Simulation summary

DFT (r2SCAN) predicts that Cd5ZnS4TeSe (space group Pm) has a ΔH_f of -0.74 eV per atom.